DFT results

r2SCAN with HSE06 band edges gives a Pb atom occupying an Al lattice site (Pb_Al) in alpha-aluminium trifluoride (at the chemical-potential limit giving the lowest formation energy, Δμ(Pb) = -4.95 eV, Δμ(Al) = -11.19 eV (elemental references)) (remark: not converged with the cell's size; not checked against measurements) a formation energy at the VBM for charge state +1 of -1.71 eV, a formation energy at the VBM for charge state 0 of 2.52 eV, a formation energy at the VBM for charge state -1 of 7.62 eV and a ΔH_f (E_F = E_VBM + E_g/2) of 2.36 eV.
r2SCAN with HSE06 band edges predicts that interstitial Si in MgZn7Se8 (F-43m) (an ordered alloy, in the growth that favours it most, with chemical potentials relative to the elements of 0 eV for Si) (remark: a lower state may be missing; an unsure finite-size correction; not checked against measurements) has a formation energy at the VBM for charge state +3 of 0.84 eV.